First-principles data

With PBEsol, we obtain for hexagonal Ti3Co2Au3 (space group P-62m, No. 189) a lowest q = 0 optical phonon frequency ν_opt (minus sign if imaginary) of 73.57 cm^-1.
With PET-MAD-S 1.6 (machine-learned potential), we obtain for tetragonal ZrTi4 (space group I4/m, No. 87) a lowest q = 0 optical phonon frequency ν_opt (minus sign if imaginary) of 104.3 cm^-1.
Calculations on monoclinic HgP2 (space group Cm, No. 8) with PBEsol (remark: doubtful: it relaxed to a cell whose proportions differ from the given one's by over 8%) yield a lowest q = 0 optical phonon frequency ν_opt (minus sign if imaginary) of 22.26 cm^-1.
Calculations on tetragonal MnFe4 (space group I4/mmm, No. 139) with PET-OMat-S (machine-learned potential) yield a lowest q = 0 optical phonon frequency ν_opt (minus sign if imaginary) of 166.6 cm^-1.
With PBEsol, we obtain for trigonal Hf3Co2NiSi3 (space group P3m1, No. 156) a lowest q = 0 optical phonon frequency ν_opt (minus sign if imaginary) of 77.99 cm^-1.
With PBEsol, we obtain for rhombohedral Fe2CoNi2 (space group R-3m, No. 166) a lowest q = 0 optical phonon frequency ν_opt (minus sign if imaginary) of 77.52 cm^-1.
Calculations on monoclinic Sn4PtS8Se2 (space group Cm, No. 8) with PET-MAD-S 1.6+D3(BJ) (machine-learned potential) yield a lowest q = 0 optical phonon frequency ν_opt (minus sign if imaginary) of 36.09 cm^-1.
With PBEsol, we obtain for tetragonal Zr2WGe2 (space group P4/mbm, No. 127) a lowest q = 0 optical phonon frequency ν_opt (minus sign if imaginary) of 81.95 cm^-1.
Calculations on Ta2Nb3Ru (space group Cmmm) with SevenNet-0 (machine-learned potential) yield a lowest q = 0 optical phonon frequency ν_opt (minus sign if imaginary) of 43.40 cm^-1.
Calculations on Sr2Rh3Sb4 (space group Fmmm) with MACE-MPA-0 (machine-learned potential) yield a lowest q = 0 optical phonon frequency ν_opt (minus sign if imaginary) of 41.15 cm^-1.
With PET-OMAD-S (machine-learned potential), we obtain for tetragonal SrPdSi3 (space group I4mm, No. 107) a lowest q = 0 optical phonon frequency ν_opt (minus sign if imaginary) of 122.6 cm^-1.
With PBEsol, we obtain for trigonal K2AlF6 (space group P-3m1, No. 164) a lowest q = 0 optical phonon frequency ν_opt (minus sign if imaginary) of 36.34 cm^-1.
With PBEsol, we obtain for tetragonal MgRh2Al (space group P4/mmm, No. 123) a lowest q = 0 optical phonon frequency ν_opt (minus sign if imaginary) of 140.9 cm^-1.
With PBEsol, we obtain for tetragonal MgIn2Ga2 (space group P4/mbm, No. 127) a lowest q = 0 optical phonon frequency ν_opt (minus sign if imaginary) of 38.10 cm^-1.
Calculations on tetragonal Ti5In4Al (space group P4/mmm, No. 123) with SevenNet-l3i5 (machine-learned potential) yield a lowest q = 0 optical phonon frequency ν_opt (minus sign if imaginary) of 40.82 cm^-1.
Calculations on tetragonal Y2Sc2CSn2 (space group I4/mmm, No. 139) with PBEsol yield a lowest q = 0 optical phonon frequency ν_opt (minus sign if imaginary) of 87.39 cm^-1.